| Crystal | Case | Functional | Remark | Result |
|---|---|---|---|---|
| (2×1)-reconstructed Si(100) surface with each dimer capped by one OH and one H and all OH on the same side of the row | band of the Hf-N stretch of N bonded to two C and Hf (mixed with the rock of CH3 bonded to N; 3 modes per cell) at the reacting site after the step O-H* + Hf(NEtMe)4 → O-Hf(NEtMe)3* + HNEtMe, A_cell = 1.2 nm² | GGA-PBEsol | not checked against measurements; the product may have lower forms; rough, from few k-points | infrared intensity (per cell, summed over both in-plane directions) 91 km/mol |
| amorphous SiO2 surface with 4.1 OH groups per nm² | band of the skeletal bend at Si bonded to C and three O (the higher in wavenumber of 2 such; one mode per cell) at the reacting site after the step O-H* + SiPh(OMe)3 → O-SiPh(OMe)2* + MeOH, A_cell = 1.5 nm² | GGA-PBEsol | not checked against measurements; one small patch, and a learned potential made the glass; the product may have lower forms; less sure, as it couples to atoms that were held | infrared intensity (per cell, field normal to the surface) 2.9 km/mol |